Calculated properties

SevenNet-0 (machine-learned potential) predicts that a neutral Sn vacancy in SiSn (#69) (in the tin-rich limit, using a cell of 32 atoms) has a ΔE_f of 0.69 eV.
rMS-RPBEl predicts that a neutral As vacancy in InGa2N2As (P3m1) (24-atom cell, from the pure elements) (remark: doubtful: the cell isn't fully relaxed) has a ΔE_f of 1.40 eV.
PET-OMat-S (machine-learned potential) gives a neutral Se vacancy (site 1 of 7) in Zn8SSe7 (#156) (48-atom supercell, referenced to the pure elements) a ΔE_f of 3.56 eV.
rev-vdW-DF2 predicts that a neutral Cd vacancy in Sn2Cd2PSb3 (#5) (32-atom supercell, referenced to the pure elements) (remark: doubtful: it includes the strain energy of another functional's geometry) has a ΔE_f of 1.01 eV.
DFT (r2SCAN) gives a neutral In vacancy (site 2 of 2) in Sc3In3Ga2N8 (P2/m) (32-atom cell, from the pure elements) a ΔE_f of 4.02 eV.
DFT (r2SCAN) gives a neutral Mg vacancy in AgNiMg2 (#225) (32-atom supercell, referenced to the pure elements) a ΔE_f of 2.05 eV.
MACE-MPA-0 (machine-learned potential) predicts that a neutral Ca vacancy in Pt4LaCa (#216) (24-atom supercell, referenced to the pure elements) has a ΔE_f of 1.64 eV.
hybrid DFT (HSE06) predicts that a neutral Br vacancy (site 1 of 2) in NaSr2InBr6 (R3) (30-atom cell, from the pure elements) (remark: doubtful: it includes the strain energy of another functional's geometry) has a ΔE_f of 3.93 eV.
PET-OMAD-S (machine-learned potential) predicts that a neutral La vacancy in Pd6ScLa (#123) (32-atom supercell, referenced to the pure elements) has a ΔE_f of 4.54 eV.
DFT (r2SCAN) predicts that a neutral Al vacancy in AlCuSc2 (#123) (32-atom supercell, referenced to the pure elements) (remark: doubtful) has a ΔE_f of 2.03 eV.
HSE06+D3(BJ) predicts that neutral Cu at an interstitial site in HfSTe (#11) (24-atom supercell, referenced to the pure elements) (remark: doubtful: it includes the strain energy of another functional's geometry) has a ΔE_f of 0.66 eV.
hybrid DFT (HSE06) predicts that neutral antisite Al on the Na sublattice in a sheet of AlNaP2Se6 (40-atom supercell, referenced to the pure elements) (remark: doubtful: it includes the strain energy of another functional's geometry) has a ΔE_f of 3.01 eV.